DFT results

| Crystal | Space group | System | Functional | Total spin population on the Hf atoms [electrons] | Total spin population on the N atoms [electrons] | Total spin population on the O atoms [electrons] | Total spin population on the Sn atoms [electrons] |
|---|---|---|---|---|---|---|---|
| monoclinic HfO2 | P21/c | Sn on Hf's site next to interstitial N, charge 0, spin 1/2, about C1 symmetry | DD-PBE0 on HSE06 geometries | 0.03 | 0.54 | 0.44 | 0.00 |